Cu₂MnF₆ (P2₁/c, #14) | PBE+U | volume 13 Å3/atom
Pb3ZrNb2O9 (P4/mmm), +2% biaxial strain in the (001) plane | LAK | density of states N(E) averaged over approximately E_F ± 0.4 eV 0.310 states/eV per atom
TlCr₂ (I4/mmm, #139), +1% axial strain in the [001] direction | SevenNet-0 (machine-learned potential) | lowest optical phonon frequency at Γ (imaginary shown as negative) 83.40 cm⁻¹
GeSb2S4 (R3m) | rVV10 | volume 24 Å3/atom
NiCoFe₂ (Fm3̄m, #225) | EAM (force field) | lowest optical phonon frequency at Γ (imaginary shown as negative) 214.0 cm⁻¹
AlSc₂N₃ (P3̄m1, #164), +1% axial strain in the [11̄00] direction | PBEsol | strain energy per atom 1.148 meV atom⁻¹ | tension-positive uniaxial stress 3.740 GPa
CoAgO₂ (R3̄m, #166) | r2SCAN | volume 10 Å3/atom
Li₃Ge (Fm3̄m, #225) | PBE | lowest optical phonon frequency at Γ (imaginary shown as negative) 214.4 cm⁻¹
WSn₄S₂Se₈ (P3m1, #156) | rev-vdW-DF2 | mass per unit volume 6.117 g/cm^3 | mean nearest-neighbor separation 2.665 Å | length of lattice vector a 3.740 Å | unit-cell parameter c 30.35 Å | average nearest-neighbor distance at the 6-coordinate W site 2.568 Å
CoTa (P6̄m2, #187) | LDA | density of states N(E) averaged over approximately E_F ± 0.2 eV 1.594 states/eV per atom | mean magnitude of the group velocity on the Fermi surface 2.819 10⁵ m/s | electron spin polarization in an energy window around E_F -8.32 % | maximum spin magnetic moment on a single atom 0.365 Bohr magnetons
MnCdSSe (R3m, #160) | SevenNet-0 (machine-learned potential) | volume 21 Å3/atom
BiSbTe3, sheet, +1.6% biaxial strain in its plane | PET-OMAD-S (machine-learned potential) (remark: without LO-TO splitting) | highest Γ-point phonon frequency 164 cm⁻¹